First-principles data

Crystal, Case, Functional, Remark, Result
aq. reaction producing HF + Si(NH2)(SiH3)3 from SiF(SiH3)3 + NH3, "1 molar in pure water, molecules treated as undissociated, explicit solvent omitted", DLPNO-CCSD(T)/CBS//B3LYP-D4 plus ωB97M-V/SMD solvation, checked against only a few measurements; the continuum hydrates HF too weakly, Δ_rG(25 °C) 64.6 kJ mol⁻¹
the aqueous reaction SiF3(NHSiH3) + NH3 → SiH3(NH2) + SiF3(NH2), "undissociated molecules at 1 mol/L in pure water, no explicit solvent", r²SCAN-D4/SMD//B3LYP-D4, checked against only a few measurements, Δ_rG(25 °C) 0.3 kJ mol⁻¹
aq. reaction producing P(O)(OH)2(OGeF3) + Ge(OH)4 from H3PO4 + Ge(OH)3(OGeF3), "1 molar in pure water, molecules treated as undissociated, explicit solvent omitted", ωB97M-V/SMD//B3LYP-D4, checked against only a few measurements, "Δ_rG(25 °C) 15.2 kJ mol⁻¹; reaction energy (electronic, no ZPE or thermal corrections) 18.3 kJ mol⁻¹"
aq. reaction producing Si(OH)2(OOH)(OSiH3) + SiH3(OH) from H2O2 + Si(OH)2(OSiH3)2, "1 molar in pure water, molecules treated as undissociated, explicit solvent omitted", PBE0-D3(BJ)/SMD//B3LYP-D4, checked against only a few measurements, Δ_rG(25 °C) 33.4 kJ mol⁻¹